formula & symmetry & case & method & result & measured \\
\hline
tetragonal Si$_2$BAsO$_8$ & P$\bar{4}$, #81 & - & G₀W₀@r²SCAN (with r²SCAN's spin-orbit coupling added) & smallest direct bandgap in single-shot GW (G₀W₀) with spin–orbit effects 7.75 eV; calculated minimum direct gap minus fundamental gap from G0W0 with spin-orbit coupling 0.00 eV & - \\
Cd3Ga2As2Se2S & Pmn21 & - & r2SCAN & formation enthalpy -0.62 eV atom⁻¹ & - \\
monoclinic GaInZnAsPS & Cm, #8 & - & HSE06 & calculated smallest direct band-gap energy E$_g$,dir 1.55 eV & - \\
orthorhombic W$_6$O$_{15}$N & Pmma, #51 & - & r2SCAN & transparency bandwidth above the lowest plasmon energy 1.07 eV; bandwidth of hyperbolic dispersion 0.53 eV; metric chroma (C*) 32; lightness index L* 56; a* value 21; b* value 24 & - \\
cubic Os$_2$Ta$_4$C & Fd$\bar{3}$m, #227 & - & r2SCAN & formation enthalpy -0.47 eV atom⁻¹ & - \\
cubic PtGeTe & P2$_1$3, #198 & carriers: holes, per-atom: 0.1 & r2SCAN & r2SCAN-calculated critical temperature for superconductivity at a hole doping level of 0.1 per atom 0.3 K; r2SCAN superconducting transition temperature from anisotropic theory with 0.1 holes per atom 0.3 K; r2SCAN electron-phonon coupling constant λ at a doping of 0.1 holes per atom 0.36; Allen–Dynes log-average phonon frequency (0.1 holes/atom, r2SCAN) 14.7 meV & - \\
ThAu2Sn & P63/mmc & - & r2SCAN & ρ$_{calc}$ 13.22 g cm⁻³; formation energy ΔE$_{cp}$ relative to the most competing phases -33 meV per atom; cohesive energy 4.73 eV atom⁻¹; DOS(E$_F$) 0.24 per eV per atom & - \\
tetragonal Sn$_4$CaTe$_5$ & P4/nmm, #129 & - & r²SCAN+rVV10 & phononic thermal conductivity κ$_{ph}$ parallel to the crystallographic a axis at room temperature from the BTE at the r2SCAN level 2.07 W/m·K; lattice thermal conductivity along the b axis at room temperature (BTE, r2SCAN) 2.07 W/m·K; r2SCAN BTE lattice thermal conductivity along c at room temperature 0.91 W/m·K; phonon mean-free-path at a normalised accumulated thermal conductivity of 0.5 at room temperature (Peierls–Boltzmann equation, r²SCAN) 3.9 nm; direction-averaged phonon thermal conductivity of the isotopically pure crystal at room temperature from the Boltzmann transport equation with r2SCAN 1.70 W/m·K; four-phonon scattering rate of heat-carrying phonons normalized to their total rate at room temperature (Boltzmann equation, r2SCAN functional) 26.2 % & - \\
byströmite (MgSb$_2$O$_6$) & - & - & HSE06 & magnetic moment per atom 0.00 μ_B/atom & - \\
orthorhombic Mo$_3$C$_2$ & Fddd, #70 & - & isotropic Eliashberg theory in r²SCAN & superconducting T$_c$ within the isotropic approximation to Eliashberg theory 16.1 K & Mo3C2 (complex hexagonal, P63/mmc): superconducting temperature 9 K (transition midpoint, quenched, sensitive to quench severity) \\
PtAu2Al6 & I4/mmm & - & r2SCAN & smallest principal plasma frequency ħω_p 7.52 eV; intermediate-to-maximum principal plasma frequency ratio 1; solar absorptance α$_s$ (flat surface) 23 %; T$_{vis}$ (daylight, 10 nm thick film) 70 %; localized surface plasmon resonance quality factor −ε$_1$/ε$_2$ at 633 nm 4.07; reflectivity at 633 nm 88 % & - \\
BiInSe & Pnma & temperature: 600, bands: hse06, carriers: electrons, doping: 19 & AMSET without the carriers' screening of phonons (r²SCAN's bands fitted to HSE06's, with spin-orbit coupling) & Seebeck coefficient calculated with AMSET at 600 K and an electron concentration of 10¹⁹ cm⁻³ -201 μV K⁻¹; n-type PF_max at 600 K calculated with AMSET 13.2 μW/(cm K²); maximum n-type power factor along the best axis at 600 K (AMSET) 19.6 μW/(cm K²); n-type power factor anisotropy at 600 K (AMSET, best-axis peak over worst-axis value at the same doping) 2.0; zT_max (n-type, 600 K, assumed κ$_{lat}$) 0.58 & - \\